DFT results

Sc3CuZn3Si2 (P31m), neutral Sc-on-Zn antisite, 27-atom cell by PBEsol → density of states within about 0.4 eV of the Fermi energy 0.416 states/eV per atom
hafnium zirconium vanadium sulfide Hf2ZrVS8 (P2/m) by rVV10 → density of states within about 0.4 eV of the Fermi energy 0.305 states/eV per atom, DOS spin polarization near EF 76.04 %, largest atomic spin magnetic moment 1.093 μ_B